Calculated properties

Compound & Symmetry & Theory & Result \\
\hline
YCa$_2$SbO$_6$ & P2$_1$/c, No. 14 & r2SCAN & density 4.91 g/cm3; ΔE vs. competing phases -31 meV per atom; cohesive energy E$_c$ 5.73 eV atom⁻¹ \\
HoO$_2$H & Pmn2$_1$, No. 31 & PBEsol & electronic dielectric constant 3.91; frequency of the lowest-lying optic mode at the zone centre 57 cm-1; highest zone-centre vibrational frequency including the LO shift 3570 cm-1 \\